Calculated properties

Compound & Symmetry & Case & Functional & Remark & Result \\
\hline
SnTi3Ho & P4/nmm, no. 129 & - & DFT (r2SCAN) & 4f moments left out; the magnetic order is undecided & maximum local magnetic moment 0.26 μ_B; magnetisation μ0M 0.10 T; Fermi-level spin polarization magnitude 0.00 %; ferromagnetic stabilization energy relative to the lowest competing magnetic order 1 meV per magnetic atom \\
RhRa2O5 & Pnma, no. 62 & - & DFT (r2SCAN) & - & ΔEf -1.85 eV per atom \\
Cu3O4 & P2_1, no. 4 & - & r2SCAN+U & - & ΔEf -0.62 eV per atom \\
Mo3NiTe3 & C2/m, no. 12 & u: 8.0, double counting: fixed, bands: r2scan, kelvin: 600 & r2SCAN+DMFT at 600 K with U = 8 eV and a fixed double counting & - & magnetic-ion contribution to the states at the poorer edge of the DMFT gap (0 if there is no gap or a wide band sets it) 0.00 % \\
AlMn5Ti3 & Ama2, no. 40 & - & DFT (r2SCAN) & - & shear modulus of elasticity 81 GPa; tensile modulus 172 GPa \\
Cs2NiO3 & Cmce & - & DFT (r2SCAN) & - & shear modulus of elasticity 13 GPa; tensile modulus 35 GPa \\
MoCu2Te4 & I-42m, no. 121 & no spin & r2SCAN+rVV10 & - & volumetric mass density 6.31 g/cm3; cohesive energy 3.59 eV per atom \\
NaSrGeRuO6 & P4/nmm & - & hybrid DFT (HSE06) & - & computed electronic band gap 1.86 eV \\
GaFe3O4F4 & Pm, no. 6 & - & r2SCAN+U & - & shear modulus of elasticity 66 GPa; tensile modulus 172 GPa \\
Co3Ni4Pt & P4/mmm & - & DFT (r2SCAN) & - & ΔEf -0.03 eV per atom \\
Sn2TiAs4 & R-3m, no. 166 & - & r2SCAN+rVV10 & - & computed electronic band gap 0.00 eV \\
CrTiGe & P-62m, no. 189 & - & DFT (r2SCAN) & - & bulk modulus B0 119 GPa \\
Al4VTi & I4_1md, no. 109 & - & DFT (PBEsol) & - & ΔEf -0.31 eV per atom \\
FeCoNi2Sr2N4 & P-1, no. 2 & - & DFT (r2SCAN) & - & maximum local magnetic moment 1.99 μ_B; magnetisation μ0M 0.00 T; Fermi-level spin polarization magnitude 0.00 %; ferromagnetic stabilization energy relative to the lowest competing magnetic order -54.7 meV per magnetic atom \\
TaFe2C & I4/mmm & (110) surface & DFT (r2SCAN) & - & vacuum work function 4.52 eV \\
disilicon tritelluride & C2/c, no. 15 & - & DFT (r2SCAN) & - & net magnetic moment μ 0.00 Bohr magnetons per atom \\
(211) L21 CrCo2Ge surface & - & - & r2SCAN+rVV10 & - & vacuum work function 4.31 eV \\
CoBi2O5 & P-1, no. 2 & - & r2SCAN+U+rVV10 & - & cell volume per atom 12.9 Å^3/atom \\
Mn2Si3O8 & P-1 & - & hybrid DFT (HSE06) & - & computed direct band gap 4.84 eV \\
tungsten(IV) oxide & Pmna, no. 53 & - & r2SCAN+U & - & net magnetic moment per magnetic atom with unconstrained spin directions 0.00 μ_B \\
ZnV2B3 & Cmcm, no. 63 & - & DFT (PBEsol) & - & net magnetic moment μ 0.00 Bohr magnetons per atom \\
CuMnRhO4 & Imma & - & hybrid DFT (HSE06) & - & computed direct band gap 0.83 eV \\
Hf3P4 & I-43d, no. 220 & - & DFT (r2SCAN) & - & volumetric mass density 9.13 g/cm3; E_hull (compound itself excluded from the hull) 156 meV per atom; cohesive energy 5.76 eV per atom; DOS at the Fermi level 0.10 per eV per atom \\
Na2CrN2 & Ibam & - & DFT (PBEsol) & the magnetic order is undecided & maximum local magnetic moment 0.29 μ_B; magnetisation μ0M 0.08 T; Fermi-level spin polarization magnitude 85 %; ferromagnetic stabilization energy relative to the lowest competing magnetic order 0.0 meV per magnetic atom \\